First-principles data

Task: estimate the r2SCAN+rVV10 result for Cd2In2Se5 in R3m.
Answer: calculated band gap 0.18 eV

Q: What does G0W0 with spin-orbit coupling give for Zn4Be3H4Te5 in C2, monoclinic?
A: The calculated band gap is 3.33 eV.

Task: estimate the r2SCAN+rVV10 result for CuSiTe in P-3m1, trigonal.
Answer: density 5.27 g/cm³, energy above competing phases 209 meV/atom, cohesive energy 3.70 eV/atom and states at Fermi level 0.29 per eV per atom

Q: What does r2SCAN+U give for MnSc2O4 in Cmcm, orthorhombic?
A: The volume is 11.2 Å³ per atom.

Task: estimate the DFT (r2SCAN) result for a neutral O vacancy in Ca2Sc3HfO8 in Pmn21 (O-rich).
Answer: formation energy 6.03 eV

Q: What does r2SCAN+rVV10 give for AgNbO3 in R-3?
A: The density is 6.22 g/cm³, the energy above competing phases is 12 meV/atom and the cohesive energy is 5.81 eV/atom.
Experimentally, AgNbO3 (perovskite type) has a density of 6.782 g/cm³ (X-ray cell volume).

Task: estimate the a learned potential, on a structure that the potential relaxed and DFT didn't result for RbCo3In4 in R-3m, rhombohedral.
Answer: volume by a learned potential, on a structure that it relaxed and DFT didn't 22.25 Å³ per atom, formation energy by a learned potential, on a structure that it relaxed and DFT didn't -0.014 eV per atom and energy above rivals by a learned potential, on a structure that it relaxed and DFT didn't 82 meV per atom

Q: What does DFT (r2SCAN) give for TaNbSnC in P-3m1, trigonal (no spin)?
A: The volume is 16.9 Å³ per atom.

Task: estimate the DFT (r2SCAN) result for Li4MgGa2SnO8 in P43, tetragonal.
Answer: density 4.90 g/cm³, energy above competing phases 40 meV/atom and cohesive energy 4.69 eV/atom

Q: What does DFT (r2SCAN) give for a (013)-oriented surface of TiCuGe in Pnma, orthorhombic?
A: The surface energy is 1.74 J/m².

Q: What does r2SCAN+rVV10 give for a (102)-oriented surface of MgAl2GeSb4 in I-42m, tetragonal?
A: The surface energy is 0.70 J/m².

Task: estimate the hybrid DFT (HSE06) result for Cs2Th2Se5 in Cmc21, orthorhombic.
Answer: calculated least direct gap 2.90 eV and calculated band gap with spin-orbit coupling 2.84 eV

Task: estimate the r2SCAN+rVV10 result for CaAl2As2 in R-3m, rhombohedral.
Answer: shear modulus 45 GPa and Young's modulus 109 GPa

Q: What does r2SCANh give for Mg13BeSn13SiP28 in C2, monoclinic?
A: The calculated band gap is 2.38 eV.

Q: What does DFT (r2SCAN) give for WAl3 in C2, monoclinic?
A: The shear modulus is 85 GPa and the Young's modulus is 212 GPa.

Task: estimate the r2SCAN+D4 result for HfNb9C2P7SBr in R3m.
Answer: formation energy -1.12 eV per atom

Task: estimate the DD-r2SCANH with spin-orbit coupling result for YHf2ZrN5 in Cmcm, orthorhombic.
Answer: calculated band gap 1.14 eV

Q: What does DFT (r2SCAN) give for epsilon-Cu3Sb in Pmmn?
A: The bulk modulus is 97 GPa.

Task: estimate the hybrid DFT (HSE06) result for Cs2KY4CuTa8O28 in C2.
Answer: formation energy -2.98 eV per atom

Q: What does r2SCAN+rVV10 give for MgZnBe3Se3S2 in Cmc21?
A: The magnetic moment is 0.00 μB per atom.

Task: estimate the r2SCAN+U result for NiSbF5 in C2/c.
Answer: largest atomic moment 1.74 μB, magnetisation 0.00 T and lead of parallel spins over the best other order -15 meV per magnetic atom

Q: What does DFT (r2SCAN) give for Pt2PbTe in P-6m2?
A: The magnetic moment is 0.00 μB per atom.

Task: estimate the hybrid DFT (HSE06) result for YAgTe2 in P-421m.
Answer: calculated least direct gap 1.49 eV and calculated band gap with spin-orbit coupling 1.38 eV

Task: estimate the r2SCAN+rVV10 result for MgSe in P63/mmc.
Answer: magnetic moment 0.00 μB per atom

Task: estimate the DFT (r2SCAN) result for CaMo4Ru45Os6 in P-6m2, hexagonal.
Answer: bulk modulus 321 GPa

Task: estimate the DFT (r2SCAN) result for a (100)-oriented surface of CsBa3Mg7Al9N16 in P1, triclinic (remark: may be polar).
Answer: surface energy 1.39 J/m²

Task: estimate the DFT (r2SCAN) result for a (103)-oriented surface of Hf5Pd3 in P4/mmm, tetragonal (remark: perhaps lowered by a distortion).
Answer: surface energy 1.81 J/m²

Task: estimate the DFT (r2SCAN) result for Ta5N6 in P6322, hexagonal.
Answer: density 13.58 g/cm³, energy above competing phases 21 meV/atom, cohesive energy 7.53 eV/atom and states at Fermi level 0.29 per eV per atom

Q: What does DFT (r2SCAN) give for the (01-12) surface of La2(O2)3 in R-3c?
A: The surface energy is 0.85 J/m².

Task: estimate the DFT (PBEsol) result for the (20-3) surface of Lu2Sc3O7 in C2/m.
Answer: work function 3.49 eV

Q: What does DFT (r2SCAN) give for a (110)-oriented surface of HfZr2Ni2 in Pnnm, orthorhombic (no spin)?
A: The surface energy is 1.82 J/m².

Q: What does DFT (r2SCAN) give for a (103)-oriented surface of ThGe in I41md, tetragonal?
A: The surface energy is 0.89 J/m².